| formula | system | theory | remark | result |
|---|---|---|---|---|
| clean, fully strained Si₀.₇₅Ge₀.₂₅(001)-2×1, lattice-matched in plane to Si (strain −1.0%) | reaction Bi (adatom) + Si (top layer) → Bi (top layer) + Si (adatom) (an adatom's exchange into the top layer), 2.36 nm² cell | transition-state theory on HSE06-D3(BJ)//r2SCAN+rVV10 | not checked against measurements; one random arrangement of the alloy; this method's largest rise lies between other states | common logarithm of the reaction rate constant over the barrier (s⁻¹) at T = 400 °C 4.8; common logarithm of the reaction rate constant over the barrier (s⁻¹) at T = 600 °C 6.7; common logarithm of the reaction rate constant over the barrier (s⁻¹) at T = 800 °C 7.9; common logarithm of the reaction rate constant over the barrier (s⁻¹) at T = 1000 °C 8.8 |
| 4H-SiC(0001) passivated by one H per top Si atom | reaction Si-H* + ZnEt2 → Si-ZnEt* + C2H6 (ligand exchange on a hydrogen-ended surface), 0.98 nm² cell | transition-state theory on HSE06-D3(BJ)//r2SCAN+rVV10 | not checked against measurements; on the hexagonally stacked one of this polytype's two terraces | base-10 logarithm of the forward reaction rate constant (s⁻¹) from the adsorbed complex at 300 °C -2.2; base-10 logarithm of the forward reaction rate constant (s⁻¹) from the adsorbed complex at 400 °C 0.1 |
| otherwise hydrogen-terminated Ge(001) 2x1 surface | reaction SiH2Cl* + H* → SiH2* + HCl(g) (elimination from an adsorbed fragment; the group's Cl leaves with the other site's H) at the two atoms of one dimer (Ge-SiH2Cl and Ge-H), 2.56 nm² cell | transition-state theory on rev-vdW-DF2//r2SCAN+rVV10 | not checked against measurements; a lower path may exist | log10[k(300 °C)/s⁻¹], starting from the first state of the path -6.8; log10[k(400 °C)/s⁻¹], starting from the first state of the path -3.8; log10[k(500 °C)/s⁻¹], starting from the first state of the path -1.5 |
| hydroxylated HfO₂ (monoclinic) (-111), 2.3 terminal + 2.3 bridging OH/nm^2 | reaction O-H* + O-Ga(OH)2* → (O)2Ga(OH)* + H2O (condensation; following O-H* + GaMe3 → O-GaMe2* + CH4 and then O-GaMe2* + H2O → O-GaMe(OH)* + CH4 and then O-GaMe(OH)* + H2O → O-Ga(OH)2* + CH4; the grafted Ga is bonded to one O and one OH of the surface), 1.31 nm² cell | transition-state theory on HSE06-D3(BJ)//r2SCAN+rVV10 | not checked against measurements; the products lie above the transition state | common logarithm of the reaction rate constant over the barrier (s⁻¹) at T = 100 °C -4.7; common logarithm of the reaction rate constant over the barrier (s⁻¹) at T = 200 °C -1.1; common logarithm of the reaction rate constant over the barrier (s⁻¹) at T = 300 °C 1.3; common logarithm of the reaction rate constant over the barrier (s⁻¹) at T = 400 °C 2.9 |
| amorphous SiO2 with 4.1 OH per nm² | reaction O-H* + O-ZnCl* → (O)2Zn* + HCl (later ligand exchange; following O-H* + ZnCl2 → O-ZnCl* + HCl; the grafted Zn is bonded to one O and one OH of the surface), 1.45 nm² cell | transition-state theory on RPBE//r2SCAN+rVV10 | r2SCAN+rVV10 missed its lab check on barriers; a lower path may exist; may be largely strain; one patch of a glass that a learned potential made; the products lie above the transition state; the saddle may be that of another motion | common logarithm of the reaction rate constant over the barrier (s⁻¹) at T = 100 °C -8.7; common logarithm of the reaction rate constant over the barrier (s⁻¹) at T = 200 °C -4.0; common logarithm of the reaction rate constant over the barrier (s⁻¹) at T = 300 °C -0.9; common logarithm of the reaction rate constant over the barrier (s⁻¹) at T = 400 °C 1.2 |
| bare InP(110) | reaction AsH3(g) → AsH2* + H* (dissociative adsorption; AsH2 goes to the In atom and H to the P atom) at two top atoms that face each other across a trough (bare In and bare P), 1.47 nm² cell | transition-state theory on HSE06-D3(BJ)//r2SCAN+rVV10 | r2SCAN+rVV10 missed its lab check on barriers | base-10 logarithm of the forward reaction rate constant (s⁻¹) from the adsorbed complex at 400 °C 10.4; base-10 logarithm of the forward reaction rate constant (s⁻¹) from the adsorbed complex at 550 °C 10.7; base-10 logarithm of the forward reaction rate constant (s⁻¹) from the adsorbed complex at 700 °C 11.0 |
| clean Si(001)-(2×1) whose top two atomic layers are Ge | reaction SiH3CH3(g) → SiH2CH3* + H* (dissociative adsorption) at the two atoms of one dimer (bare Ge and bare Ge), 2.36 nm² cell | transition-state theory on rev-vdW-DF2//r2SCAN+rVV10 | r2SCAN+rVV10 missed its lab check on barriers; a lower path may exist | log10 of the surface reaction rate constant in s⁻¹, starting from the adsorbed state, at 800 °C 8.8; log10 of the surface reaction rate constant in s⁻¹, starting from the adsorbed state, at 1000 °C 9.4 |
| hydroxylated wz-ZnO(10-10) surface bearing 3.0 terminal and 3.0 bridging OH plus 3.0 H₂O per nm² | reaction O-H* + SiH(NMe2)3 → O-SiH(NMe2)2* + HNMe2 (first ligand exchange), 1.34 nm² cell | transition-state theory on rev-vdW-DF2//r2SCAN+rVV10 | r2SCAN+rVV10 missed its lab check on barriers; a higher saddle may lie on the way; a lower path may exist | log10 of the surface reaction rate constant in s⁻¹, starting from the adsorbed state, at 100 °C 5.7; log10 of the surface reaction rate constant in s⁻¹, starting from the adsorbed state, at 200 °C 7.2; log10 of the surface reaction rate constant in s⁻¹, starting from the adsorbed state, at 300 °C 8.1; log10 of the surface reaction rate constant in s⁻¹, starting from the adsorbed state, at 400 °C 8.8 |
| Si(100)-(2×1):H, one H per surface dimer atom | reaction Si-H* + Cu(acac)2 → Si-Cu(acac)* + Hacac (ligand exchange on a hydrogen-ended surface), 1.18 nm² cell | transition-state theory on HSE06-D3(BJ)//r2SCAN+rVV10 | not checked against measurements; crowded by its periodic images | log10 of the surface reaction rate constant in s⁻¹, starting from the adsorbed state, at 100 °C -5.4; log10 of the surface reaction rate constant in s⁻¹, starting from the adsorbed state, at 200 °C -1.6; log10 of the surface reaction rate constant in s⁻¹, starting from the adsorbed state, at 300 °C 1.0; log10 of the surface reaction rate constant in s⁻¹, starting from the adsorbed state, at 400 °C 2.7 |
| a-Si₂N₂O (1.7 NH₂ nm⁻², 3.4 OH nm⁻², 3.4 NH nm⁻²) | etch step (*NH)2(*O)Si(OH) + HF(g) + H2O(g) → (*NH)2(*O)SiF + H2O(g) + H2O(g) (HF replacing OH, with H2O as the proton's relay), at the Si that starts bonded to O at 1.62, O at 1.66, N at 1.70 and N at 1.73 Å, whose 1.62 Å bond breaks, 1.18 nm² cell | transition-state theory on r2SCAN+rVV10 | this method missed its lab check on barriers; a higher saddle may lie on the way; its edge-sharing tetrahedra may be unusually reactive; one patch of a glass that a learned potential made; one site of one small amorphous model; the products lie above the transition state; the saddle may be that of another motion; the surface is metastable, as it has a lower form | log10 k (k in s⁻¹, reaction from the adsorbed state, 25 °C) -11.6; log10 k (k in s⁻¹, reaction from the adsorbed state, 250 °C) -1.7; log10 k (k in s⁻¹, reaction from the adsorbed state, 600 °C) 3.5 |
| β-Si3N4(10-10) with 4.5 NH2 and 4.5 NH per nm² | etch step (*N)2SiF2 + HCl(g) → (*N)SiClF2 + *NH (HCl breaking the Si-N back bond; once the site has reacted with 1 HF), 1.32 nm² cell | transition-state theory on RPBE//r2SCAN+rVV10 | r2SCAN+rVV10 missed its lab check on barriers; a higher saddle may lie on the way; a proton is already shared or passed in the adsorbed state; the saddle covers only a later part of the step | log10 k (k in s⁻¹, reaction from the adsorbed state, 25 °C) -23.7; log10 k (k in s⁻¹, reaction from the adsorbed state, 250 °C) -8.3; log10 k (k in s⁻¹, reaction from the adsorbed state, 600 °C) 0.0 |
| clean InAs (110) | reaction AsH2C(CH3)3(g) → AsHC(CH3)3* + H* (dissociative adsorption; AsHC(CH3)3 goes to the In atom and H to the As atom) at two bonded surface atoms (bare In and bare As), 1.57 nm² cell | transition-state theory on HSE06-D3(BJ)//r2SCAN+rVV10 | r2SCAN+rVV10 missed its lab check on barriers | log10 of the surface reaction rate constant in s⁻¹, starting from the adsorbed state, at 400 °C 3.5; log10 of the surface reaction rate constant in s⁻¹, starting from the adsorbed state, at 550 °C 5.2; log10 of the surface reaction rate constant in s⁻¹, starting from the adsorbed state, at 700 °C 6.4 |
| otherwise H-terminated InN(0001) | reaction SiH3* + H* → SiH4(g) (recombinative desorption) at two neighbouring top atoms (In-SiH3 and In-H), H on three top atoms in four, 1.30 nm² cell | transition-state theory on HSE06-D3(BJ)//r2SCAN+rVV10 | r2SCAN+rVV10 missed its lab check on barriers; its electronic state is in doubt | common logarithm of the reaction rate constant over the barrier (s⁻¹) at T = 400 °C 2.9; common logarithm of the reaction rate constant over the barrier (s⁻¹) at T = 550 °C 4.6; common logarithm of the reaction rate constant over the barrier (s⁻¹) at T = 700 °C 5.8 |
| otherwise clean c(4×4)α-reconstructed GaAs(001) | reaction CH3* + H* → CH4(g) (recombinative desorption) at the two atoms of one dimer (Ga-CH3 and As-H), the dimer is the middle one of its block, 1.28 nm² cell | transition-state theory on HSE06-D3(BJ)//r2SCAN+rVV10 | r2SCAN+rVV10 missed its lab check on barriers; the surface rearranged as it relaxed | common logarithm of the reaction rate constant over the barrier (s⁻¹) at T = 400 °C 1.6; common logarithm of the reaction rate constant over the barrier (s⁻¹) at T = 550 °C 3.7; common logarithm of the reaction rate constant over the barrier (s⁻¹) at T = 700 °C 5.2 |
| Ta(110) with 0.8 Cl/nm² on the terrace | etch step *TaO + *Cl → TaOCl(g) (the Ta is an adatom, and takes Cl from the terrace), 1.23 nm² cell | transition-state theory on RPBE//r2SCAN+rVV10 | not checked against measurements; the products lie above the transition state | lg k from the beginning of the path, k in s⁻¹, at 25 °C 7.4; lg k from the beginning of the path, k in s⁻¹, at 250 °C 9.7; lg k from the beginning of the path, k in s⁻¹, at 600 °C 10.9 |
| ZnF₂(110) plus one ZnF₂ unit | ligand transfer F* + Hhfac → hfac* + HF, which hands hfac to the added Zn atom (originally bonded to 5 F), 1.65 nm² cell | transition-state theory on rev-vdW-DF2//r2SCAN+rVV10 | r2SCAN+rVV10 missed its lab check on barriers | log10 of the surface reaction rate constant in s⁻¹ at 150 °C, from the adsorbed state 6.9; log10 of the surface reaction rate constant in s⁻¹ at 250 °C, from the adsorbed state 8.0; log10 of the surface reaction rate constant in s⁻¹ at 350 °C, from the adsorbed state 8.8 |